Relaxed structures from a DFT study of interstitial O near the interface of SiO2 on Si3N4

They can include metastable forms and reference structures, such as a clean host or a free molecule. Learned potentials proposed many of the starting structures, and made any amorphous part.

A periodic cell (H11N81O76Si97, charge +2), relaxed in r2SCAN:
265
Lattice="11.3 0 0 0 11.3 0 0.0291 0.0511 25.4063" pbc="T T T"
O 8.403 9.102 0.015
O 8.544 6.365 0.106
O 6.179 10.116 0.077
Si 6.883 8.65 0.194
N 10.642 7.972 0.335
Si 3.197 9.697 0.297
O 10.621 10.681 0.28
N 1.713 6.446 0.35
Si 9.65 2.232 0.651
O 5.041 5.913 0.784
N 4.165 8.327 0.817
N 1.664 9.228 0.884
O 11.105 2.891 0.954
Si 6.151 4.759 1.037
Si 1.191 1.994 1.054
Si 9.697 6.813 1.136
N 3.748 11.124 1.102
O 10.481 5.357 1.177
N 8.322 3.072 1.266
Si 3.521 3.818 1.316
Si 5.487 10.905 1.259
N 6.287 1.004 1.617
O 2.565 2.564 1.704
N 5.124 3.478 1.702
N 9.29 0.848 1.816
N 6.635 7.976 1.801
Si 10.665 11.133 1.871
Si 1.659 6.138 1.986
Si 7.799 1.567 2.055
N 0.16 5.244 2.135
N 0.735 0.862 2.236
Si 5.03 8.396 2.349
N 2.844 4.971 2.381
N 7.152 5.26 2.389
Si 1.306 9.171 2.572
Si 5.548 2.134 2.718
Si 8.077 3.866 2.764
N 9.148 7.116 2.824
N 10.986 9.757 2.837
N 5.194 10.036 2.785
Si 7.382 6.911 2.904
H 10.256 9.057 2.922
Si 3.751 11.005 2.889
N 1.481 7.516 3.087
N 7.109 2.529 3.398
H 3.723 6.769 3.431
N 2.394 10.14 3.522
N 4.327 1.249 3.633
Si 11.05 4.487 3.615
N 9.518 3.798 3.746
N 4.425 7.451 3.679
Si 0.773 1.629 3.853
N 0.97 3.352 3.87
Si 2.465 4.202 3.868
H 9.761 1.759 4.011
N 10.509 1.242 4.444
Si 9.678 6.715 4.459
N 11.178 5.973 4.643
N 6.848 7.323 4.573
Si 1.375 6.889 4.736
N 2.435 5.627 4.759
N 2.011 1.082 4.939
N 3.502 3.493 5.03
Si 3.572 1.823 5.125
N 8.483 5.535 5.111
Si 5.258 7.156 5.15
Si 1.926 10.663 5.111
H 7.42 2.411 5.191
Si 9.021 3.964 5.441
N 0.352 10.362 5.675
Si 10.303 0.265 5.765
N 9.293 7.77 5.794
Si 7.824 6.829 5.92
N 8.059 2.67 5.957
Si 3.33 4.952 5.992
N 4.892 5.64 6.035
N 1.872 7.669 6.225
N 3.106 10.101 6.252
N 8.937 10.655 6.271
H 10.839 4.997 6.368
H 5.579 10.599 6.455
N 10.172 4.283 6.644
N 5.083 8.209 6.567
N 4.219 1.487 6.701
Si 3.368 8.492 6.807
Si 9.323 9.057 6.879
Si 4.31 11.088 6.996
N 10.761 0.829 7.29
N 2.297 5.149 7.393
Si 5.827 5.237 7.449
N 7.048 6.517 7.396
Si 0.384 10.61 7.379
Si 7.472 2.452 7.552
N 6.074 3.511 7.654
N 7.731 9.121 7.74
Si 1.834 6.77 7.761
Si 8.006 10.863 7.757
N 6.822 0.833 7.931
Si 6.376 8.091 7.888
N 10.772 9.263 7.949
N 1.649 0.188 8.15
Si 4.683 2.52 8.104
N 0.572 3.153 8.263
Si 10.238 3.792 8.261
N 3.186 7.67 8.341
Si 0.541 1.473 8.401
N 8.936 2.692 8.497
Si 1.965 4.047 8.653
N 4.231 10.811 8.719
N 3.264 3.056 8.885
N 4.931 5.523 8.857
N 0.587 6.929 8.946
N 8.907 11.15 9.195
Si 5.678 0.345 9.26
Si 0.238 8.584 9.311
Si 4.325 6.99 9.469
N 5.649 8.117 9.479
Si 2.61 10.953 9.451
Si 9.412 1.459 9.604
H 5.27 4.944 9.618
N 10.206 4.858 9.592
N 5.108 1.838 9.719
N 1.701 9.521 9.864
N 11.102 1.266 9.96
H 9.36 4.832 10.144
N 1.699 4.805 10.178
Si 0.241 5.726 10.224
N 6.5 10.616 10.29
Si 3.579 2.281 10.441
N 2.418 0.98 10.674
Si 8.073 11.159 10.698
N 10.905 8.673 10.897
Si 5.883 9.123 10.866
N 8.441 1.567 10.984
N 3.86 6.48 11.043
H 8.789 7.048 11.052
Si 0.652 0.861 11.391
Si 2.923 5.005 11.373
Si 1.178 9.198 11.48
N 3.675 3.468 11.718
N 11.161 6.252 11.845
Si 9.958 7.54 11.793
O 7.057 8.738 11.946
N 4.468 9.176 11.902
N 8.72 10.752 12.249
Si 3.768 7.638 12.329
N 0.953 10.671 12.271
N 2.036 7.997 12.393
Si 9.088 1.173 12.509
N 10.792 1.606 12.589
O 2.221 5.402 12.79
O 5.6 4.755 12.936
Si 1.149 6.606 12.954
Si 7.439 9.944 13.023
N 6.093 11.076 13.018
Si 4.533 3.547 13.277
N 9.613 8.164 13.342
Si 4.613 10.262 13.312
O 3.264 11.149 13.499
O 5.411 2.249 13.591
H 10.212 8.953 13.568
O 8.043 1.646 13.675
N 4.65 7.066 13.757
Si 1.709 10.76 13.808
Si 6.009 5.972 13.928
O 7.454 6.765 13.899
Si 6.509 1.154 13.963
Si 0.116 1.908 14.141
O 1.194 3.1 14.184
O 0.832 6.888 14.522
Si 8.405 7.951 14.546
O 0.909 0.574 14.617
O 3.599 3.761 14.622
O 1.539 9.423 14.659
N 7.559 9.453 14.665
N 4.841 9.566 14.893
O 10.24 2.197 15.185
O 6.185 5.175 15.336
Si 4.511 7.938 15.253
Si 2.239 3.315 15.428
O 6.386 0.542 15.47
Si 1.527 8.03 15.47
Si 6.276 10.205 15.655
O 3.046 7.636 15.847
O 9.109 7.798 15.983
O 2.407 1.892 16.236
O 5.655 7.44 16.312
O 1.52 4.393 16.454
Si 6.328 6.001 16.721
Si 10.211 2.026 16.792
O 10.501 5.827 16.816
O 0.783 8.27 16.867
O 0.053 0.99 17.249
O 8.713 1.606 17.153
Si 9.298 6.811 17.25
O 7.822 6.115 17.337
O 6.133 9.99 17.26
Si 1.659 0.928 17.368
Si 0.199 4.696 17.399
O 10.564 3.398 17.529
O 1.938 10.606 17.463
O 5.429 5.206 17.758
Si 1.157 9.303 18.078
O 4.632 2.857 18.346
Si 7.935 1.861 18.539
O 7.226 3.318 18.576
Si 5.803 10.829 18.62
O 4.346 0.22 18.727
O 6.813 0.755 18.707
O 2.218 1.615 18.728
Si 5.749 3.97 18.733
O 9.656 7.533 18.67
O 11.022 9.768 18.677
O 0.558 5.134 18.899
Si 3.79 1.698 19.108
O 1.995 8.453 19.197
Si 9.943 8.897 19.518
O 9.011 1.609 19.712
O 8.519 9.614 19.753
O 5.992 9.915 19.95
O 3.69 6.546 20.108
O 5.67 4.674 20.184
Si 0.68 5.002 20.502
Si 2.407 7.493 20.45
O 3.9 2.166 20.651
O 1.774 3.831 20.728
Si 7.345 9.906 20.844
O 1.219 6.479 20.947
Si 4.713 5.666 21.026
O 10.599 8.829 21.019
Si 8.951 1.071 21.234
O 10.608 4.572 21.31
O 7.676 0.074 21.498
Si 3.086 3.276 21.49
O 10.261 0.169 21.55
O 2.837 8.451 21.704
O 5.552 6.719 21.897
O 3.909 4.599 21.96
O 7.233 8.768 22.001
O 8.918 2.463 22.079
Si 10.83 10.055 22.079
O 1.107 10.302 22.38
Si 10.009 3.6 22.493
O 2.628 2.466 22.79
Si 6.691 7.44 22.762
Si 2.158 9.209 22.944
O 7.869 6.342 22.989
O 11.231 2.704 23.054
O 10.064 9.593 23.435
Si 1.385 2.932 23.671
O 9.335 4.42 23.748
O 1.43 4.614 23.754
O 1.239 8.15 23.781
O 3.65 6.557 24.035
O 3.199 9.804 24.062
Si 8.164 5.407 24.277
N 6.134 7.771 24.367
Si 2.513 5.501 24.571
H 9.544 1.804 24.689
O 1.542 1.875 24.905
O 6.874 4.654 24.954
Si 9.952 9.432 25.019
Si 4.725 7.153 25.122
O 3.348 4.253 25.194
Si 1.019 7.985 25.363

A periodic cell (H11N81O76Si97, charge +2), relaxed in r2SCAN:
265
Lattice="11.3 0 0 0 11.3 0 0.0291 0.0511 25.4063" pbc="T T T"
O 6.205 10.148 0.064
N 10.567 7.75 0.191
Si 6.828 8.643 0.193
Si 3.18 9.682 0.322
O 10.632 10.515 0.328
O 8.988 5.768 0.412
Si 9.627 2.26 0.588
O 4.951 5.903 0.747
O 11.088 2.956 0.803
N 1.716 7.724 0.849
N 4.214 8.36 0.778
Si 1.176 2.07 0.996
Si 6.109 4.81 1.053
N 3.694 11.14 1.071
N 8.306 3.099 1.223
N 1.784 9.066 1.187
Si 5.455 10.946 1.213
Si 3.444 3.995 1.282
Si 9.945 6.625 1.387
N 6.219 1.077 1.54
N 9.254 0.867 1.745
O 2.501 2.718 1.673
N 5.034 3.578 1.726
N 6.619 7.984 1.805
Si 10.637 11.175 1.844
Si 7.755 1.603 1.989
N 11.261 5.696 2.004
Si 1.508 6.49 2.097
N 0.687 0.95 2.188
N 2.674 5.203 2.252
Si 5.029 8.433 2.347
N 7.098 5.295 2.404
Si 5.496 2.202 2.674
Si 8.044 3.901 2.728
N 5.177 10.088 2.745
Si 1.271 9.293 2.841
Si 7.372 6.938 2.927
N 9.126 7.126 2.893
N 10.945 9.865 2.902
Si 3.748 11.073 2.884
H 10.225 9.158 3.026
N 7.08 2.556 3.34
Si 11.002 4.698 3.413
N 1.408 7.695 3.369
H 3.624 6.921 3.486
N 4.296 1.309 3.6
N 2.39 10.317 3.6
N 0.897 3.513 3.687
N 9.499 3.919 3.667
N 4.403 7.528 3.685
Si 0.719 1.778 3.806
Si 2.394 4.363 3.773
H 9.697 1.778 3.981
N 10.48 1.348 4.445
Si 9.65 6.746 4.536
N 6.821 7.358 4.583
N 11.141 6.002 4.681
N 2.411 5.73 4.755
N 1.946 1.25 4.936
N 3.464 3.598 4.899
Si 1.298 6.942 4.892
Si 3.536 1.935 5.075
H 7.396 2.451 5.182
N 8.458 5.564 5.166
Si 5.228 7.222 5.162
Si 1.909 10.832 5.18
Si 9.04 3.995 5.398
N 0.337 10.452 5.68
Si 10.285 0.351 5.771
N 9.254 7.814 5.835
N 8.061 2.704 5.923
Si 7.787 6.867 5.942
Si 3.314 5.003 5.95
N 4.868 5.695 6.037
H 10.888 4.94 6.313
N 1.829 7.73 6.333
N 3.079 10.179 6.275
N 8.928 10.713 6.269
H 5.561 10.693 6.387
N 10.199 4.254 6.607
N 5.052 8.282 6.576
N 4.191 1.581 6.654
Si 3.341 8.564 6.857
Si 9.29 9.112 6.895
Si 4.307 11.176 6.965
N 10.737 0.889 7.305
N 2.302 5.176 7.382
Si 5.804 5.286 7.449
N 7.008 6.579 7.413
Si 0.34 10.659 7.394
Si 7.47 2.502 7.529
N 6.072 3.561 7.629
N 7.697 9.192 7.739
Si 1.857 6.793 7.817
Si 7.988 10.928 7.752
N 6.8 0.888 7.91
Si 6.347 8.155 7.893
N 10.746 9.303 7.955
Si 4.682 2.572 8.091
N 1.623 0.224 8.151
Si 10.235 3.821 8.238
N 0.574 3.189 8.265
Si 0.53 1.515 8.416
N 3.206 7.697 8.382
N 8.919 2.738 8.495
Si 1.969 4.076 8.646
N 4.229 10.875 8.687
N 3.261 3.082 8.884
N 4.928 5.543 8.873
N 0.59 6.957 8.967
N 8.885 11.205 9.192
Si 5.675 0.392 9.25
Si 0.232 8.614 9.309
Si 2.603 10.985 9.437
Si 4.342 7.01 9.498
N 5.647 8.154 9.492
Si 9.397 1.508 9.611
N 10.21 4.886 9.572
H 5.283 4.958 9.622
N 5.114 1.887 9.709
N 1.702 9.55 9.854
N 11.094 1.305 9.973
H 9.352 4.883 10.106
N 1.711 4.834 10.174
Si 0.245 5.743 10.225
N 6.481 10.662 10.297
Si 3.58 2.304 10.435
N 2.421 1 10.668
Si 8.061 11.198 10.697
N 10.911 8.695 10.897
Si 5.883 9.157 10.875
N 8.439 1.605 11.003
H 8.802 7.065 11.034
N 3.88 6.485 11.064
Si 0.655 0.872 11.395
Si 2.933 5.014 11.379
Si 1.191 9.209 11.472
N 3.676 3.472 11.725
N 11.163 6.257 11.843
Si 9.97 7.551 11.78
O 7.073 8.753 11.929
N 4.478 9.182 11.923
N 8.726 10.769 12.236
Si 3.779 7.642 12.344
N 0.972 10.679 12.27
N 2.042 8.002 12.393
Si 9.094 1.184 12.516
N 10.798 1.607 12.601
O 2.222 5.401 12.793
O 5.607 4.741 12.935
Si 1.151 6.607 12.948
Si 7.468 9.939 13.019
N 6.112 11.062 13.043
Si 4.544 3.531 13.281
N 9.626 8.165 13.33
Si 4.628 10.253 13.34
O 3.27 11.127 13.536
O 5.43 2.235 13.593
H 10.214 8.963 13.557
O 8.062 1.638 13.702
N 4.663 7.056 13.765
Si 1.71 10.735 13.816
Si 6.019 5.958 13.923
O 7.466 6.749 13.886
Si 6.527 1.143 13.982
Si 0.132 1.884 14.151
O 1.244 3.043 14.179
O 0.837 6.867 14.521
Si 8.43 7.923 14.535
O 0.888 0.532 14.629
O 3.623 3.723 14.641
O 1.525 9.401 14.676
N 7.601 9.434 14.657
N 4.871 9.547 14.913
O 10.287 2.201 15.219
O 6.199 5.153 15.327
Si 4.529 7.92 15.263
Si 2.272 3.238 15.438
O 6.41 0.519 15.489
Si 1.535 7.999 15.472
Si 6.323 10.175 15.641
O 3.059 7.623 15.845
O 9.143 7.717 15.964
O 2.44 1.798 16.227
O 5.654 7.399 16.332
O 1.533 4.29 16.478
Si 6.335 5.961 16.721
Si 10.257 1.942 16.813
O 10.506 5.711 16.824
O 0.807 8.182 16.889
O 8.763 1.476 17.137
O 0.094 0.891 17.25
Si 9.319 6.726 17.231
O 6.248 9.905 17.239
O 7.831 6.064 17.335
Si 1.7 0.82 17.361
Si 0.217 4.599 17.426
O 1.976 10.495 17.488
O 10.598 3.291 17.606
O 5.451 5.149 17.761
Si 1.228 9.177 18.115
O 4.676 2.755 18.226
Si 7.959 1.764 18.499
O 7.263 3.226 18.477
O 4.393 0.096 18.62
Si 5.859 10.72 18.588
O 6.83 0.674 18.72
O 2.284 1.504 18.713
Si 5.782 3.862 18.664
O 9.692 7.437 18.654
O 11.112 9.642 18.759
O 0.596 5.067 18.916
Si 3.874 1.583 19.012
O 2.094 8.279 19.198
Si 9.976 8.778 19.53
O 9.014 1.518 19.691
O 8.549 9.502 19.741
O 6.015 9.794 19.916
O 5.725 4.483 20.155
O 3.86 6.441 20.277
O 4.084 2.034 20.548
Si 0.809 4.841 20.499
Si 2.526 7.361 20.485
O 1.941 3.681 20.596
Si 7.359 9.765 20.823
O 1.369 6.308 20.989
Si 4.85 5.44 21.107
O 10.577 8.684 21.055
Si 8.932 0.949 21.196
O 10.75 4.38 21.326
Si 3.179 3.038 21.425
O 10.243 0.048 21.49
O 7.67 11.238 21.481
O 2.889 8.401 21.704
O 8.916 2.336 22.048
O 4.027 4.333 22.002
O 5.803 6.339 22.05
O 7.24 8.599 21.958
Si 10.805 9.955 22.062
O 1.087 10.248 22.318
O 2.623 1.995 22.543
Si 10.059 3.414 22.468
Si 6.812 7.308 22.853
Si 2.1 9.136 22.888
O 11.227 2.436 23.029
O 1.717 4.196 23.247
O 8.125 6.455 23.319
O 10.056 9.552 23.443
Si 1.456 2.57 23.473
O 1.085 8.036 23.538
O 9.365 4.252 23.701
O 3.511 6.523 24.054
O 3.019 9.707 24.113
Si 2.507 5.214 24.207
Si 8.343 5.283 24.43
N 6.085 7.748 24.358
H 9.488 1.765 24.655
O 1.614 1.781 24.883
O 1.154 5.789 24.932
Si 0.765 7.34 24.912
O 6.895 4.74 24.994
Si 9.934 9.296 25.015
O 3.345 4.187 25.105
Si 4.656 7.139 25.085
O 8.406 9.02 25.391

A periodic cell (H11N81O76Si97, charge +2), relaxed in r2SCAN:
265
Lattice="11.3 0 0 0 11.3 0 0.0291 0.0511 25.4063" pbc="T T T"
Si 0.998 8.133 0.005
O 6.28 10.148 0.105
Si 6.811 8.61 0.185
Si 3.214 9.796 0.29
O 10.445 10.598 0.308
O 9.036 5.881 0.375
N 10.681 7.936 0.43
N 1.92 6.798 0.478
Si 9.641 2.26 0.618
O 11.114 2.932 0.798
O 4.939 5.934 0.796
N 4.167 8.399 0.792
N 1.666 9.418 0.919
Si 1.173 1.999 0.974
Si 6.099 4.832 1.068
N 3.803 11.195 1.087
N 8.329 3.118 1.242
Si 3.483 3.866 1.245
Si 5.53 10.941 1.256
Si 10.034 6.648 1.383
N 6.282 1.066 1.602
O 2.536 2.593 1.606
N 5.081 3.546 1.727
N 9.285 0.909 1.841
N 6.616 7.981 1.811
Si 10.625 11.148 1.852
Si 7.79 1.627 2.04
N 11.264 5.594 2
Si 1.575 6.25 2.031
N 0.676 0.922 2.196
N 2.74 5.014 2.287
Si 5.021 8.435 2.348
N 7.109 5.305 2.414
Si 1.316 9.278 2.611
Si 5.533 2.197 2.703
Si 8.055 3.919 2.732
N 5.212 10.075 2.779
Si 7.406 6.939 2.908
N 9.156 7.107 2.911
N 10.982 9.828 2.874
Si 3.78 11.069 2.877
H 10.282 9.098 2.958
N 1.504 7.636 3.14
N 7.103 2.586 3.378
Si 11.014 4.672 3.421
H 3.68 6.864 3.465
N 2.412 10.251 3.525
N 4.326 1.303 3.625
N 0.9 3.476 3.717
N 9.5 3.929 3.686
N 4.43 7.502 3.687
Si 0.721 1.745 3.796
Si 2.416 4.281 3.8
H 9.706 1.592 3.859
N 10.48 1.363 4.463
Si 9.693 6.764 4.542
N 6.864 7.29 4.595
N 2.439 5.704 4.71
N 11.189 6.033 4.656
Si 1.368 6.965 4.745
N 1.959 1.197 4.907
N 3.455 3.558 4.966
Si 3.539 1.896 5.091
Si 1.913 10.771 5.099
H 7.411 2.445 5.18
Si 5.254 7.184 5.154
N 8.542 5.556 5.26
Si 9.067 3.944 5.389
N 0.35 10.429 5.668
Si 10.304 0.335 5.757
N 9.274 7.824 5.848
N 8.061 2.696 5.939
Si 3.31 5.001 5.943
N 4.873 5.681 6.037
Si 7.823 6.868 5.977
N 1.871 7.729 6.232
N 3.091 10.176 6.239
H 10.935 4.924 6.281
N 8.938 10.717 6.273
H 5.568 10.671 6.428
N 10.242 4.243 6.591
N 5.077 8.265 6.554
N 4.195 1.559 6.673
Si 3.358 8.561 6.797
Si 9.313 9.124 6.904
Si 4.301 11.16 6.973
N 10.764 0.89 7.283
N 2.284 5.191 7.36
N 7.014 6.576 7.43
Si 0.38 10.665 7.37
Si 7.466 2.506 7.537
Si 5.802 5.285 7.455
N 6.068 3.561 7.642
Si 1.842 6.818 7.748
N 7.712 9.192 7.747
Si 7.995 10.93 7.752
N 6.808 0.891 7.921
Si 6.356 8.159 7.894
N 10.769 9.326 7.955
Si 4.675 2.568 8.088
N 1.64 0.233 8.155
Si 10.234 3.836 8.242
N 0.567 3.2 8.262
N 3.194 7.716 8.331
Si 0.536 1.516 8.407
N 8.924 2.752 8.494
Si 1.971 4.099 8.633
N 4.228 10.865 8.697
N 3.254 3.093 8.875
N 4.905 5.558 8.862
N 0.596 6.979 8.933
N 8.895 11.215 9.192
Si 5.671 0.393 9.251
Si 0.247 8.631 9.304
Si 2.611 10.992 9.444
Si 4.317 7.032 9.472
N 5.633 8.167 9.481
Si 9.4 1.521 9.611
N 10.204 4.923 9.551
H 5.254 4.983 9.623
N 5.102 1.886 9.706
N 1.713 9.557 9.861
N 11.099 1.323 9.966
H 9.349 4.921 10.091
N 1.703 4.848 10.16
Si 0.248 5.774 10.203
N 6.486 10.666 10.292
Si 3.573 2.317 10.432
N 2.418 1.012 10.673
Si 8.062 11.207 10.696
N 10.914 8.707 10.89
Si 5.878 9.165 10.869
N 8.438 1.615 10.997
N 3.858 6.509 11.045
H 8.799 7.081 11.027
Si 0.653 0.888 11.397
Si 2.924 5.032 11.369
Si 1.188 9.223 11.476
N 3.667 3.491 11.717
N 11.165 6.278 11.827
Si 9.966 7.567 11.775
O 7.066 8.762 11.927
N 4.472 9.195 11.915
N 8.72 10.782 12.237
Si 3.773 7.656 12.338
N 0.963 10.693 12.27
N 2.038 8.019 12.398
Si 9.088 1.199 12.515
N 10.792 1.625 12.599
O 2.216 5.417 12.784
O 5.595 4.753 12.937
Si 1.146 6.624 12.947
Si 7.457 9.951 13.018
N 6.103 11.076 13.034
Si 4.529 3.546 13.281
N 9.617 8.175 13.327
Si 4.62 10.265 13.334
O 3.26 11.135 13.532
O 5.412 2.245 13.585
H 10.215 8.963 13.564
O 8.047 1.657 13.691
N 4.657 7.069 13.758
Si 1.7 10.751 13.82
Si 6.011 5.969 13.928
O 7.458 6.759 13.892
Si 6.513 1.157 13.975
Si 0.117 1.903 14.155
O 1.216 3.074 14.194
O 0.827 6.885 14.518
Si 8.422 7.936 14.538
O 0.884 0.555 14.625
O 3.605 3.736 14.637
O 1.506 9.418 14.678
N 7.588 9.446 14.655
N 4.863 9.558 14.905
O 10.259 2.201 15.215
O 6.182 5.164 15.333
Si 4.521 7.931 15.26
Si 2.254 3.264 15.448
O 6.399 0.533 15.481
Si 1.523 8.016 15.478
Si 6.31 10.191 15.645
O 3.049 7.636 15.835
O 9.139 7.745 15.965
O 2.416 1.823 16.235
O 5.646 7.411 16.327
O 1.533 4.327 16.488
Si 6.329 5.974 16.727
Si 10.234 1.972 16.816
O 10.506 5.747 16.824
O 0.805 8.201 16.898
O 8.735 1.535 17.153
Si 9.315 6.756 17.238
O 6.216 9.929 17.241
O 0.069 0.916 17.251
O 7.829 6.085 17.325
Si 1.675 0.846 17.372
Si 0.211 4.633 17.433
O 1.953 10.521 17.497
O 10.593 3.324 17.59
O 5.455 5.171 17.779
Si 1.2 9.205 18.129
O 4.657 2.773 18.225
Si 7.942 1.789 18.53
O 7.239 3.25 18.548
O 4.372 0.123 18.642
Si 5.837 10.744 18.598
O 6.813 0.694 18.715
O 2.259 1.533 18.72
Si 5.75 3.882 18.694
O 9.679 7.464 18.662
O 11.074 9.675 18.743
O 0.572 5.095 18.927
Si 3.849 1.612 19.024
O 2.049 8.319 19.231
Si 9.965 8.804 19.548
O 9.006 1.511 19.707
O 8.532 9.509 19.777
O 5.998 9.811 19.918
O 5.624 4.49 20.182
O 3.791 6.473 20.313
Si 0.757 4.879 20.518
Si 2.462 7.403 20.531
O 4.046 2.083 20.556
O 1.893 3.723 20.627
Si 7.331 9.783 20.846
O 1.301 6.347 21.014
Si 4.785 5.476 21.138
O 10.604 8.717 21.055
Si 8.906 0.961 21.223
O 10.699 4.401 21.328
Si 3.129 3.069 21.44
O 10.206 0.055 21.542
O 7.632 11.262 21.491
O 2.832 8.427 21.752
O 5.787 6.363 22.028
O 7.193 8.631 21.985
O 8.871 2.361 22.053
O 3.951 4.375 22.053
Si 10.815 9.97 22.093
O 1.092 10.309 22.332
O 2.578 2.024 22.548
Si 10.017 3.436 22.478
Si 6.769 7.326 22.867
Si 2.153 9.257 22.947
O 11.18 2.441 23.017
O 8.09 6.477 23.308
O 1.639 4.194 23.365
Si 1.399 2.559 23.491
O 10.078 9.511 23.461
O 9.343 4.272 23.716
O 1.209 8.268 23.825
O 3.642 6.447 23.946
O 3.197 9.876 24.053
Si 2.643 5.159 24.182
Si 8.353 5.338 24.438
N 6.03 7.749 24.373
H 9.466 1.747 24.698
O 1.557 1.688 24.853
O 6.916 4.791 25.03
Si 9.887 9.292 25.035
O 3.495 4.105 25.061
O 1.398 5.777 25.064
Si 4.599 7.137 25.103
O 8.383 8.852 25.287
